clean Si₀.₂₅Ge₀.₇₅(001)-(2×1) surface, band of the symmetric P-H stretch of PH2 bonded to Si (one mode per cell) at the reacting site after the step PH3(g) → PH2* + H* (at the two atoms of one dimer (bare Si and bare Si)), cell area 2.5 nm²; r2SCAN+rVV10 (remark: the product may have lower forms); ω_harm 2348 cm^-1; Morse-estimated fundamental ν01 2255 cm^-1; harmonic frequency of the deuterated isotopologue (D replacing H) 1684 cm^-1
the reaction Ni(tmeda)Cl2* + AlCl2* → Ni(tmeda)Cl* + AlCl3* on Al-terminated Ni2Al3(10-11), tmeda: tetramethylethylenediamine; harmonic transition-state theory on rev-vdW-DF2 (remark: this method missed its lab check on barriers); log10(kf/s⁻¹) at 200 °C, per site at unit coverages 10.0; log10(kf/s⁻¹) at 300 °C, per site at unit coverages 10.5; log10(kf/s⁻¹) at 400 °C, per site at unit coverages 10.8; base-10 logarithm of the per-site reverse rate constant in s⁻¹ at 300 °C and unit coverages 4.6
regular O atom (as a self-trapping site) near the interface of amorphous Al2O3 on amorphous InGa3Zn2O8, layer: amorphous Al₂O₃, distance from interface 2: 3.8 Å, bonded atoms: 2 Al; r2SCAN meta-GGA (remark: one site in one model; shallow levels aren't counted); stable charge state at the a-InGa₃Zn₂O₈ VBM 1 e; q(EF = E_CBM), a-InGa₃Zn₂O₈ 0.00 e
amorphous oxide with a metal composition of In:Ga:Zn = 1:1:2, In atom (bonded to 6 O; 2.44 Å from the defect) at an O vacancy (charge +2; the missing O was bonded to 4 In; nearest metals In at 2.3 Å, In at 2.4 Å, In at 2.4 Å, Zn at 2.8 Å and In at 3.3 Å); HSE06 on r2SCAN geometries (remark: such values missed their lab check, which had only other elements; a learned potential made the glass; includes a lasting rearrangement of the glass; the sign means little, as η is near 1); QCC C_Q for In-115 -233 MHz